DFT results

With HSE06 hybrid DFT, we obtain for a C substitutional next to interstitial Co (C_Si–Co_i) in silicon (Si) (charge 0, spin 1/2, about C2v symmetry, nucleus: Si with 1 C at 1.99 Å, 1 Co at 2.37 Å and 3 Si at 2.44 to 2.46 Å, 2.37 Å from the atom with the most spin, mean of 2 alike) a N↑ − N↓ in the atom's Voronoi cell of 0.001 electrons, a l = 1 component of the spin population in the atom's PAW sphere of 0.009 electrons and a d-orbital spin population in the atom's PAW sphere of -0.006 electrons.

With r²SCAN on HSE06 geometries, we obtain for a C atom occupying a Si lattice site next to the O vacancy (C_Si–V_O) in quartz (silica) (space group P3221, no. 154) (charge +1, spin 1/2, about C1 symmetry, nucleus: C with 3 O at 1.27 to 1.28 Å, part of the defect, 3.67 Å from the atom with the most spin) (remark: this charge is never the stable one) a N↑ − N↓ in the atom's Voronoi cell of 0.022 electrons.

Calculations on a Cl atom occupying an O lattice site next to the O vacancy (Cl_O–V_O) in monoclinic zirconium dioxide (charge -2, spin 1/2, on the O site with 4 Zr at a mean 2.21 Å and the O site with 3 Zr at a mean 2.09 Å, about C1 symmetry, nucleus: Zr with 6 O at 2.08 to 2.28 Å, 3.28 Å from the atom with the most spin) with r²SCAN on HSE06 geometries yield a N↑ − N↓ in the atom's Voronoi cell of 0.090 electrons.

Calculations on interstitial Fe in 4H-SiC (space group P63mc) (4H polytype, charge 0, spin 1, about C3v symmetry, nucleus: Si with 4 C at 1.87 to 1.94 Å and 1 Fe at 2.33 Å, 2.33 Å from the atom with the most spin, mean of 3 alike) with DD-PBE0 on HSE06 geometries yield a N↑ − N↓ in the atom's Voronoi cell of -0.001 electrons.

With PBEsol on HSE06 geometries, we obtain for interstitial Fe (Fe_i) in m-hafnia (charge +3, spin 3/2, about Ci symmetry, nucleus: Hf with 7 O at 2.03 to 2.23 Å, 3.01 Å from the atom with the most spin, mean of 2 alike) a N↑ − N↓ in the atom's Voronoi cell of 0.002 electrons.

With r²SCAN on HSE06 geometries, we obtain for interstitial C (C_i) in beta-silicon nitride (space group P63/m, no. 176) (charge +3, spin 1/2, about Cs symmetry, nucleus: Si with 4 N at 1.67 to 1.89 Å and 1 C at 2.18 Å, 2.18 Å from the atom with the most spin, mean of 2 alike) a N↑ − N↓ in the atom's Voronoi cell of 0.007 electrons.

With r²SCAN on HSE06 geometries, we obtain for an Al substitutional (Al_C) in diamond (carbon) (charge 0, spin 1/2, about C3v symmetry, nucleus: C with 4 C at 1.54 Å, 2.73 Å from the atom with the most spin, mean of 3 alike) a N↑ − N↓ in the atom's Voronoi cell of 0.000 electrons.

With DD-PBE0 on HSE06 geometries, we obtain for interstitial Fe (Fe_i) in zincblende SiGe (an ordered alloy, charge 0, spin 1, about Td symmetry, nucleus: Si with 4 Ge at 2.40 Å, 9.9 Å from the atom with the most spin, mean of 12 alike) a N↑ − N↓ in the atom's Voronoi cell of 0.000 electrons.

Calculations on a Fe atom occupying a Sn lattice site (Fe_Sn) in rutile tin dioxide (space group P42/mnm, no. 136) (charge -1, spin 5/2, about D2h symmetry, nucleus: Sn with 6 O at 2.05 to 2.07 Å, 4.76 Å from the atom with the most spin, mean of 4 alike) with PBEsol on HSE06 geometries yield a N↑ − N↓ in the atom's Voronoi cell of 0.000 electrons.

Calculations on a vacancy of P in zinc-blende GaP (space group F-43m) (charge +2, spin 1/2, about C3v symmetry, nucleus: Ga with 4 P at 2.35 to 2.39 Å, 3.66 Å from the atom with the most spin, mean of 3 alike) with HSE06 hybrid DFT (remark: this charge is never the stable one) yield a N↑ − N↓ in the atom's Voronoi cell of 0.005 electrons, a s contribution to the site's PAW-sphere spin magnetisation of 0.001 electrons, a l = 1 component of the spin population in the atom's PAW sphere of 0.003 electrons and a d-orbital spin population in the atom's PAW sphere of 0.002 electrons.

Calculations on a native O interstitial next to a native O interstitial (O_i–O_i) in HZO (HfZrO4) (space group Pc, no. 7) (polar orthorhombic phase, Hf and Zr in alternate (001) planes, charge +1, spin 1/2, about C1 symmetry, nucleus: Hf with 8 O at 2.05 to 2.36 Å, 2.19 Å from the atom with the most spin) with HSE06 hybrid DFT (remark: this charge is never the stable one) yield a N↑ − N↓ in the atom's Voronoi cell of -0.009 electrons, a l = 1 component of the spin population in the atom's PAW sphere of -0.001 electrons and a d-orbital spin population in the atom's PAW sphere of -0.008 electrons.

With r²SCAN on HSE06 geometries, we obtain for a native P interstitial (P_i) in indium phosphide (InP) (charge +2, spin 1/2, about C3v symmetry, nucleus: In with 4 P at 2.54 to 2.63 Å, 3.42 Å from the atom with the most spin, mean of 3 alike) (remark: this charge is never the stable one) a N↑ − N↓ in the atom's Voronoi cell of 0.016 electrons.

With PBEsol on HSE06 geometries, we obtain for a P atom occupying an O lattice site (P_O) in beta-gallium(III) oxide (charge 0, spin 1/2, on the O site with 3 Ga at a mean 1.91 Å, about Cs symmetry, nucleus: P with 3 Ga at 2.20 to 2.28 Å, part of the defect and with the most spin) (remark: this charge is never the stable one) a N↑ − N↓ in the atom's Voronoi cell of 0.596 electrons.

With DD-PBE0 on HSE06 geometries, we obtain for a Na atom occupying a Ga lattice site (Na_Ga) in gallium nitride (GaN) (charge +1, spin 3/2, about C3v symmetry, nucleus: Ga with 4 N at 1.94 to 1.95 Å, 3.45 Å from the atom with the most spin, mean of 3 alike) a N↑ − N↓ in the atom's Voronoi cell of -0.002 electrons.